Calculated properties

trigonal Hf₃S₄Te₂ (P3m1) | rev-vdW-DF2 | DOS near E_F (about ±0.2 eV): 0.265 states/eV per atom
hcp Fe (P6₃/mmc), shear strain of +3.6% between the [11-20] and [1-100] directions | LDA | DOS near E_F (about ±0.2 eV): 1.125 states/eV per atom | Fermi-surface average of v_F: 3.833 10⁵ m/s | total energy per atom referenced to zero strain: 8.623 meV/atom | shearing stress (τ): 8.105 GPa
monoclinic Ti₂PdNiSi₄ (Pm), -3.6% uniaxial strain parallel to [010] | r²SCAN | DOS near E_F (about ±0.2 eV): 0.385 states/eV per atom | total energy per atom referenced to zero strain: 4.004 meV/atom | uniaxial stress σ (positive in tension): -1.815 GPa
MnFe2Ni (P4/mmm), +1.6% biaxial strain in the (001) plane, other dimensions held | vdW-DF-cx (remark: doubtful) | DOS near E_F (about ±0.2 eV): 1.082 states/eV per atom | Fermi-surface average of v_F: 3.008 10⁵ m/s | degree of spin polarisation around E_F: 10.18 % | max. atomic spin moment m_s: 1.943 Bohr magnetons
trigonal TiRuIr₂Si₅ (P3m1) | WC | DOS near E_F (about ±0.2 eV): 0.496 states/eV per atom
L12 VRh₃, (001) biaxial strain, ε = +1.6% | vdW-DF-C09 (remark: doubtful: the average over energy may be far from the value at the Fermi level itself, and can even change the other way) | DOS near E_F (about ±0.2 eV): 0.619 states/eV per atom
tetragonal NiAu₃In (I4mm), pressure: 10 GPa | vdW-DF3-opt1 | DOS near E_F (about ±0.2 eV): 0.484 states/eV per atom
orthorhombic MoP₂ (Cmc2₁), pressure: 9 GPa | HISS | DOS near E_F (about ±0.2 eV): 0.105 states/eV per atom
tetragonal Mg₂ZnAl (P4mm) | LDA | DOS near E_F (about ±0.2 eV): 0.401 states/eV per atom | Fermi-surface average of v_F: 8.611 10⁵ m/s | relative energy E_rel (reference: P63/mmc structure): -13.22 meV/atom
trigonal NbTaInC (P-3m1) | mBEEF | DOS near E_F (about ±0.2 eV): 0.400 states/eV per atom
hexagonal VSe (P6₃/mmc) | PBEsol+SOC (remark: not the ground state) | DOS near E_F (about ±0.2 eV): 1.000 states/eV per atom | max. atomic spin moment m_s: 2.296 Bohr magnetons | largest magnitude of the atomic orbital moment μ_L: 0.038 Bohr magnetons
tetragonal Ir₂GaB₂ (I4/mmm) | PBEsol | DOS near E_F (about ±0.2 eV): 0.423 states/eV per atom
hexagonal PtTe (P6₃/mmc), keeping the MgTe lattice | r2SCAN+SOC | DOS near E_F (about ±0.2 eV): 0.682 states/eV per atom
tetragonal Er₂Pt₂In (P4/mbm) | r2SCAN+SOC | DOS near E_F (about ±0.2 eV): 1.225 states/eV per atom | max. atomic spin moment m_s: 2.711 Bohr magnetons | largest magnitude of the atomic orbital moment μ_L: 0.846 Bohr magnetons
Ce2Co2SnGeH2 (P4mm) | AM05 | DOS near E_F (about ±0.2 eV): 1.762 states/eV per atom
MoNb6Au (Amm2) | LDA | DOS near E_F (about ±0.2 eV): 0.855 states/eV per atom
tetragonal Ni₄Pd₃ (I4/mmm), keeping the Ni₄Ag₃ lattice | PBEsol | DOS near E_F (about ±0.2 eV): 1.571 states/eV per atom | degree of spin polarisation around E_F: -72.75 % | max. atomic spin moment m_s: 0.787 Bohr magnetons
Mn2FePb3 (Cmmm), on the lattice of Mn2FeSn3 | r²SCAN | DOS near E_F (about ±0.2 eV): 0.533 states/eV per atom | degree of spin polarisation around E_F: -12.03 % | max. atomic spin moment m_s: 3.517 Bohr magnetons
cubic Pb₂ZrTaO₆ (Fm-3m) | PBEsol | DOS near E_F (about ±0.2 eV): 0.414 states/eV per atom | G_VRH: 42.71 GPa | modulus of elasticity (Hill average): 119.0 GPa | second-order elastic constant C11: 343.7 GPa | second-order elastic constant C12: 105.0 GPa | second-order elastic constant C44: 17.80 GPa
TiWAlC (P-3m1) | rSCAN | DOS near E_F (about ±0.2 eV): 0.316 states/eV per atom
rhombohedral Ca₂Ir₃Sn (R-3m) | WC | DOS near E_F (about ±0.2 eV): 0.847 states/eV per atom
rhombohedral Co₂Ru₂Ni₃ (R3m) | BEEF-vdW | DOS near E_F (about ±0.2 eV): 1.384 states/eV per atom | degree of spin polarisation around E_F: -41.84 % | max. atomic spin moment m_s: 1.724 Bohr magnetons
Cu2Sb-type MnAlGe | LDA | DOS near E_F (about ±0.2 eV): 0.613 states/eV per atom | degree of spin polarisation around E_F: -20.93 % | max. atomic spin moment m_s: 2.120 Bohr magnetons [measured: ordered moment 1.7 μB (Cu2Sb type, for Mn, M(I) site)]
monoclinic Y₃Sc₃C₂ (C2/m), C2/m-ordered, unlike-pair fraction 61% | TM | DOS near E_F (about ±0.2 eV): 1.200 states/eV per atom
tetragonal Mo₂Al₃ (I4/mmm), pressure: 6 GPa | PBEsol | DOS near E_F (about ±0.2 eV): 0.540 states/eV per atom
trigonal Mo₃Ir₂NiSi₃ (P3m1), keeping the Mo₃Co₂NiSi₃ lattice | LAK | DOS near E_F (about ±0.2 eV): 0.422 states/eV per atom
cubic Sc₃PbO (Pm-3m) | HSE06 | DOS near E_F (about ±0.2 eV): 0.872 states/eV per atom
monoclinic YFeIn (C2/m), pressure: 8 GPa | HSE06 (remark: doubtful: it relaxed to a cell whose proportions differ from the given one's by over 8%) | DOS near E_F (about ±0.2 eV): 0.409 states/eV per atom | degree of spin polarisation around E_F: 2.27 % | max. atomic spin moment m_s: 2.810 Bohr magnetons
TaPd (P4/mmm) | PBEsol | DOS near E_F (about ±0.2 eV): 0.746 states/eV per atom | Fermi-surface average of v_F: 5.392 10⁵ m/s | G_VRH: 86.18 GPa | modulus of elasticity (Hill average): 229.8 GPa | second-order elastic constant C11: 414.2 GPa | second-order elastic constant C12: 109.0 GPa
Pd3Ga (P63/mmc) | HISS | DOS near E_F (about ±0.2 eV): 0.245 states/eV per atom
cubic Mn₆FeInO₂ (Fm-3m), (001) biaxial strain, ε = -3.6% | PBEsol | DOS near E_F (about ±0.2 eV): 0.789 states/eV per atom | degree of spin polarisation around E_F: -3.64 % | max. atomic spin moment m_s: 2.935 Bohr magnetons | total energy per atom referenced to zero strain: 19.45 meV/atom | avg. in-plane stress (+ = tension): -7.877 GPa
rhombohedral Cr₂HfVN₄ (R3m) | r²SCAN (remark: doubtful) | DOS near E_F (about ±0.2 eV): 0.377 states/eV per atom | degree of spin polarisation around E_F: -47.15 % | max. atomic spin moment m_s: 2.629 Bohr magnetons